α-TiCr2, Y replacing Cr, 1 of 16 replaced
functional: DFT-LDA
remark: doubtful: it includes the strain energy of another functional's geometry
energy of substitution: 3.5 eV

La8PtAs3Te4 (R-3m, no. 166)
functional: DFT (r2SCAN)
unit-cell edge length a: 8.895 angstrom
c: 22.31 angstrom

TaCrAlC (P-6m2, no. 187), (11-20) surface, 7.4 Å thick film
functional: DFT (r2SCAN)
magnetization M: 0.6 μB per atom

Hf7C3 (R-3m, no. 166), Zr replacing Hf (site 4 of 4), 1 of 28 replaced
functional: DFT (PBEsol)
energy of substitution: 0.0 eV

MoN (P31c, no. 159), Pt replacing Mo (site 1 of 2), 1 of 24 replaced
functional: optB88-vdW
near-Fermi-level density of states (DOS, window half-width ≈ 0.4 eV): 0.384 states/eV per atom

Ba2YZrO6 (C2/m, no. 12), S replacing O (5-fold site), 1 of 18 replaced
functional: SevenNet-0 (machine-learned potential)
energy of substitution: 2.4 eV

Ta2NbP (Cmcm, no. 63), (010) surface, 14.4 Å thick film
functional: DFT (r2SCAN)
near-Fermi-level density of states (DOS, window half-width ≈ 0.2 eV): 0.643 states/eV per atom

Au2AgAl (P4/mmm, no. 123), (110) surface, 8.7 Å thick film
functional: LDA (VWN)
remark: doubtful
near-Fermi-level density of states (DOS, window half-width ≈ 0.2 eV): 0.338 states/eV per atom

C54 TiGe2 (Fddd, no. 70), (001) surface, 4.4 Å thick film
functional: DFT (PBEsol)
surface energy γ: 1.6 J m-2

ScZrRuFe (F-43m, no. 216), (110) surface, 11.1 Å thick film
functional: DFT (r2SCAN)
remark: doubtful: it includes the strain energy of another functional's geometry
surface energy γ: 1.9 J m-2

CdO (I4/mcm)
functional: hybrid DFT (HSE06)
calculated bandgap energy: 1.0 eV
measured: CdO (rock-salt, Fm-3m): band gap 0.8 eV (298 K, indirect)

Cu7GaSi2 (I4/mmm, no. 139)
functional: hybrid DFT (HSE06)
near-Fermi-level density of states (DOS, window half-width ≈ 0.2 eV): 0.227 states/eV per atom

CuIn2 (I41/acd), neutral In-on-Cu antisite, 24-atom cell
functional: hybrid DFT (HSE06)
near-Fermi-level density of states (DOS, window half-width ≈ 0.4 eV): 0.272 states/eV per atom

mu-phase Ta7Ni6
functional: MACE-MPA-0 (machine-learned potential)
remark: without LO-TO splitting
top zone-centre optical mode: 297 1/cm

CrPd2Au6 (C2/m, no. 12), (001) surface, 18.2 Å thick film
functional: PET-OMat-S (machine-learned potential)
remark: not the ground state
surface energy γ: 1.0 J m-2

LiInP2O7 (P21, no. 4), neutral Li interstitial, supercell size: 44 atoms, reference: pure elements
functional: r2SCAN+rVV10
formation energy E_f: -0.3 eV

Ti3Nb2Al2C3 (R-3m), neutral C interstitial, 40-atom cell
functional: hybrid DFT (HSE06)
near-Fermi-level density of states (DOS, window half-width ≈ 0.4 eV): 0.295 states/eV per atom

Ga2Al2BN5 (Imm2), Si substituting for N (site 1 of 5), 20% Si
functional: DFT (r2SCAN)
unit-cell edge length a: 3.016 angstrom
lattice constant b: 2.993 angstrom
c: 24.77 angstrom
average nearest-neighbor distance at the 4-coordinate dopant site: 2.422 angstrom
lattice volume change on a per-atom basis: 14.04 %

Lu2ZnO4 (C2/m, no. 12), neutral O monovacancy (site 3 of 4), supercell of 28 atoms
functional: hybrid DFT (HSE06)
avg. 1NN radial relaxation around the defect (+ outward, − inward): -0.346 angstrom
largest host-atom relaxation distance: 0.540 angstrom

ordered In0.25Al0.75As0.5Sb0.5 (Cm, no. 8), Hg replacing In, 1 of 4 replaced
functional: vdW-DF
remark: doubtful: it includes the strain energy of another functional's geometry
energy of substitution: 1.1 eV

CdZnPbGeAs4 (I-4)
functional: PET-OMAD-S (machine-learned potential)
modulus of rigidity (Hill average): 23.88 GPa
E_Hill: 62.58 GPa
C11: 74.96 GPa
C12: 45.46 GPa
C13: 43.77 GPa
C33: 78.71 GPa

V3Ni (Pm-3n)
functional: TPSS
near-Fermi-level density of states (DOS, window half-width ≈ 0.4 eV): 1.356 states/eV per atom

Cu4Ag3In3Sn2 (Cm, no. 8)
functional: BEEF-vdW
near-Fermi-level density of states (DOS, window half-width ≈ 0.4 eV): 0.360 states/eV per atom

CaLa2HfO6 (P21/c, no. 14), (010) surface, 9.0 Å thick film
functional: BEEF-vdW
remark: doubtful: it includes the strain energy of another functional's geometry
surface energy γ: 1.0 J m-2

Hf6PtSn (Pm-3), neutral Hf-on-Pt antisite, 32-atom cell, from the pure elements
functional: DFT (r2SCAN)
formation energy E_f: 3.5 eV

WCl3Br (C2/m), I substituting for Cl (2-fold site), 16.7% I
functional: r2SCAN+D3(BJ)
calculated widest DOS gap near the Fermi level E_F: 1.027 eV
calculated E_gap (HOMO-LUMO): 0.254 eV

LaPdSn2 (Cmcm, no. 63), (001) surface, 6.9 Å thick film
functional: r2SCAN+SOC
remark: doubtful: it includes the strain energy of another functional's geometry
surface energy γ: 0.9 J m-2

Pt2ZnGe2 (P-3m1), (10-10) surface, 11.2 Å film
functional: PET-OMAD-S (machine-learned potential)
surface energy γ: 1.3 J m-2

Ru3Co2Ni2 (Cm, no. 8), (010) surface, 5.1 Å thick film
functional: HISS
remark: doubtful: it includes the strain energy of another functional's geometry
surface energy γ: 2.1 J m-2

NpCu2Ge2 (I4/mmm)
functional: DFT (PBEsol)
unit-cell edge length a: 3.994 angstrom
c: 10.22 angstrom
mass density: 10.37 g/cm³
mean NN distance: 2.536 angstrom
closest atom–atom distance: 2.400 angstrom

AgBC4N4 (P-43m, no. 215), Al replacing B, 1 of 4 replaced
functional: r2SCAN+rVV10
energy of substitution: 0.0 eV

ZrSi (C2/c, no. 15)
functional: DFT (r2SCAN)
near-Fermi-level density of states (DOS, window half-width ≈ 0.4 eV): 0.329 states/eV per atom